Calculated properties

Compound  Case  Method  Remark  Result
clean W(110)  reaction Mo(CO)6 → Mo(CO)5* + CO* at a full inhibitor layer of aniline (bound by aniline → C6H6N* + ½ H2; 2.0 per nm²), surface cell area 1.48 nm², p = 10 Pa  transition-state theory on r2SCAN+rVV10  not checked against measurements; an upper limit; other bonds change too; with estimated vibrations  log10 of the net rate per site in s⁻¹, ignoring competing reactions (150 °C) 4.2; log10 of the net rate per site in s⁻¹, ignoring competing reactions (250 °C) 4.2; log10 of the net rate per site in s⁻¹, ignoring competing reactions (350 °C) 4.1
clean Cu(111)  reaction IMe → C5H7N2* + H* (by C-H scission; IMe = 1,3-dimethylimidazol-2-ylidene), surface cell area 0.88 nm², p = 10 Pa  transition-state theory on rev-vdW-DF2//r2SCAN+rVV10  this method missed its lab check on sticking probabilities; assumes that the H is carried off  log10 of the net rate per site in s⁻¹, ignoring competing reactions (150 °C) 0.3; log10 of the net rate per site in s⁻¹, ignoring competing reactions (250 °C) 2.5; log10 of the net rate per site in s⁻¹, ignoring competing reactions (350 °C) 2.4; log10 of the net rate per site in s⁻¹, ignoring competing reactions (450 °C) 2.0
Si(110), with one H on each top Si atom  reaction Si-H* + SiCl4 → Si-Cl* + SiHCl3, 1.25 nm² cell, gas at 10 Pa  transition-state theory on rev-vdW-DF2//r2SCAN+rVV10  this method missed its lab check on sticking probabilities  log10 of the net rate per site in s⁻¹, ignoring competing reactions (150 °C) -18.7; log10 of the net rate per site in s⁻¹, ignoring competing reactions (250 °C) -15.1; log10 of the net rate per site in s⁻¹, ignoring competing reactions (350 °C) -12.6; log10 of the net rate per site in s⁻¹, ignoring competing reactions (450 °C) -10.8
bare Mo(110)  reaction Mo(CO)6 → Mo(CO)5* + CO* at a full inhibitor layer of hexafluoroacetylacetone (enol) (bound by Hhfac → C5HO2F6* + ½ H2; 2.6 per nm²), less one molecule per cell,, 1.54 nm² cell, gas at 10 Pa  transition-state theory on rev-vdW-DF2//r2SCAN+rVV10  not checked against measurements; from a constrained structure, not a true saddle; the top may be a constrained point on the way into the layer; with estimated vibrations  log10 of the net rate per site in s⁻¹, ignoring competing reactions (150 °C) 1.2; log10 of the net rate per site in s⁻¹, ignoring competing reactions (250 °C) 0.6; log10 of the net rate per site in s⁻¹, ignoring competing reactions (350 °C) 0.3
methylated a-SiO2 representing SiOCH, with surface densities of 2.8 nm⁻² for Si-CH3 and 1.4 nm⁻² for OH  reaction O-H* + SiH2(NEt2)2 → O-SiH(NEt2)2* + H2 (SiH2(NEt2)2 = bis(diethylamino)silane), surface cell area 1.45 nm², p = 10 Pa  transition-state theory on ωB97M-V//r2SCAN+rVV10  r2SCAN+rVV10 missed its lab check on sticking probabilities; one patch of a glass that a learned potential made; the slab may have a lower form; with estimated vibrations  log10 of the net rate per site in s⁻¹, ignoring competing reactions (150 °C) -10.4; log10 of the net rate per site in s⁻¹, ignoring competing reactions (250 °C) -9.1; log10 of the net rate per site in s⁻¹, ignoring competing reactions (350 °C) -8.2; log10 of the net rate per site in s⁻¹, ignoring competing reactions (450 °C) -7.5
clean Ru(0001)  reaction Si(nBu)(OH)3 → Si(nBu)(OH)2* + OH* (Si(nBu)(OH)3 = butyltrihydroxysilane), surface cell area 1.01 nm², p = 10 Pa  transition-state theory on r2SCAN+rVV10  this method missed its lab check on sticking probabilities; the product can fall back, so it assumes a further step that takes 1 s  log10 of the net rate per site in s⁻¹, ignoring competing reactions (150 °C) 2.5; log10 of the net rate per site in s⁻¹, ignoring competing reactions (250 °C) 1.8; log10 of the net rate per site in s⁻¹, ignoring competing reactions (350 °C) -0.3; log10 of the net rate per site in s⁻¹, ignoring competing reactions (450 °C) -2.5
amorphous Si2N2O surface terminated with 1.7 NH2, 3.4 OH and 3.4 NH groups per nm²  reaction O-H* + SiCl4 → O-SiCl3* + HCl, surface cell area 1.18 nm², p = 10 Pa  transition-state theory on HSE06-D3(BJ)//r2SCAN+rVV10  r2SCAN+rVV10 missed its lab check on sticking probabilities; its edge-sharing tetrahedra may be unusually reactive; one patch of a glass that a learned potential made; the slab has a lower form; with estimated vibrations  log10 of the net rate per site in s⁻¹, ignoring competing reactions (150 °C) -0.3; log10 of the net rate per site in s⁻¹, ignoring competing reactions (250 °C) -0.3; log10 of the net rate per site in s⁻¹, ignoring competing reactions (350 °C) -0.3; log10 of the net rate per site in s⁻¹, ignoring competing reactions (450 °C) -0.3
a-Si3N4 with 4.3 NH2/nm² and 4.3 NH/nm²  reaction N-H* + Ru(acac)3 → N-Ru(acac)2* + Hacac (Ru(acac)3 = tris(acetylacetonato)ruthenium) at a full inhibitor layer of acetic acid (bound by AcOH + NH2* → C2H3O2* + NH3; 4.3 per nm²), surface cell area 1.16 nm², p = 10 Pa  transition-state theory on optB88-vdW//r2SCAN+rVV10  not checked against measurements; crowded by its periodic images; from a constrained structure, not a true saddle; its edge-sharing tetrahedra may be unusually reactive; one patch of a glass that a learned potential made; the final products' energy is unknown; the slab has a lower form; with estimated vibrations  log10 of the net rate per site in s⁻¹, ignoring competing reactions (150 °C) -35.2; log10 of the net rate per site in s⁻¹, ignoring competing reactions (250 °C) -29.2; log10 of the net rate per site in s⁻¹, ignoring competing reactions (350 °C) -25.1
Cu native-oxide surrogate, Cu2O(100) with 5.6 bridging OH per square nanometer  reaction OH* + Hacac → acac* + H2O (Hacac = acetylacetone (enol)), surface cell area 1.43 nm², p = 10 Pa  transition-state theory on optB88-vdW//r2SCAN+rVV10  r2SCAN+rVV10 missed its lab check on sticking probabilities  log10 of the net rate per site in s⁻¹, ignoring competing reactions (150 °C) -0.2; log10 of the net rate per site in s⁻¹, ignoring competing reactions (250 °C) -0.3; log10 of the net rate per site in s⁻¹, ignoring competing reactions (350 °C) -0.3; log10 of the net rate per site in s⁻¹, ignoring competing reactions (450 °C) -0.3
a-TiO2 (4.1 OH/nm²)  reaction [C2H3O2]* + HfCl4 → Cl* + [C2H3O2]HfCl3* at a full inhibitor layer of acetic acid (bound by AcOH + OH* → C2H3O2* + H2O; 4.1 per nm²), less one molecule per cell,, surface cell area 1.46 nm², p = 10 Pa  transition-state theory on rev-vdW-DF2//r2SCAN+rVV10  not checked against measurements; one patch of a glass that a learned potential made; the product can fall back, so it assumes a further step that takes 1 s; with estimated vibrations  log10 of the net rate per site in s⁻¹, ignoring competing reactions (150 °C) 1.1; log10 of the net rate per site in s⁻¹, ignoring competing reactions (250 °C) -1.4; log10 of the net rate per site in s⁻¹, ignoring competing reactions (350 °C) -3.4
TiN(100) (clean surface)  reaction ZnEt2 → C4H9Zn* + H* (by C-H scission, on the surface's metal atoms; ZnEt2 = diethylzinc), surface cell area 1.16 nm², p = 10 Pa  transition-state theory on r2SCAN+rVV10  this method missed its lab check on sticking probabilities; assumes that the H is carried off  log10 of the net rate per site in s⁻¹, ignoring competing reactions (150 °C) -6.8; log10 of the net rate per site in s⁻¹, ignoring competing reactions (250 °C) -4.6; log10 of the net rate per site in s⁻¹, ignoring competing reactions (350 °C) -4.0; log10 of the net rate per site in s⁻¹, ignoring competing reactions (450 °C) -3.4
a-HfO2 (6.7 OH/nm²)  reaction Mo(C6H6)2 → Mo(C6H6)* + C6H6, surface cell area 1.19 nm², p = 10 Pa  transition-state theory on r2SCAN+rVV10  this method missed its lab check on sticking probabilities; a lower path may exist; a structure isn't fully relaxed; one patch of a glass that a learned potential made; the saddle covers only part of the step; the saddle may be that of another motion  log10 of the net rate per site in s⁻¹, ignoring competing reactions (150 °C) -7.1; log10 of the net rate per site in s⁻¹, ignoring competing reactions (250 °C) -5.3; log10 of the net rate per site in s⁻¹, ignoring competing reactions (350 °C) -4.4; log10 of the net rate per site in s⁻¹, ignoring competing reactions (450 °C) -3.8
amorphous Al2O3 with 7.2 OH per nm²  reaction C3H9Si* + H2 → C3H10Si + H* at a full inhibitor layer of (diethylamino)trimethylsilane (bound by SiMe3(NEt2) + H* → SiC3H9* + C4H11N; 2.7 per nm²), 1.11 nm² cell, gas at 10 Pa  transition-state theory on rev-vdW-DF2//r2SCAN+rVV10  r2SCAN+rVV10 missed its lab check on layers' densities and losses; one patch of a glass that a learned potential made; the slab has a lower form; with estimated vibrations  log10 of the net rate per site in s⁻¹, ignoring competing reactions (150 °C) -24.4; log10 of the net rate per site in s⁻¹, ignoring competing reactions (250 °C) -19.2; log10 of the net rate per site in s⁻¹, ignoring competing reactions (350 °C) -15.8; log10 of the net rate per site in s⁻¹, ignoring competing reactions (450 °C) -13.2
hydroxylated m-ZrO2(-111) with 4.5 × 10¹⁴ bridging OH/cm²  reaction O-H* + MoO2Cl2 → O-MoO2Cl* + HCl at a full inhibitor layer of butylphosphonic acid (bound by BuPO3H2 + OH* → PC4H10O3* + H2O; 4.5 per nm²), surface cell area 1.33 nm², p = 10 Pa  transition-state theory on optB88-vdW//r2SCAN+rVV10  not checked against measurements; from a constrained structure, not a true saddle; the final products' energy is unknown; the reference layer relaxed to a lower form; with estimated vibrations  log10 of the net rate per site in s⁻¹, ignoring competing reactions (250 °C) -30.8; log10 of the net rate per site in s⁻¹, ignoring competing reactions (400 °C) -24.3; log10 of the net rate per site in s⁻¹, ignoring competing reactions (550 °C) -20.1